{"compound": "antipolar orthorhombic Pbca HfO2 with cation fractions of 12.5% gallium and 12.5% niobium", "system": "stress-free, one quasi-random Hf24Ga4Nb4O64 cell", "method": "r2SCAN+rVV10", "remark": "not checked against measurements", "energy relative to the polar Pca21 phase [meV per formula unit]": 10.0}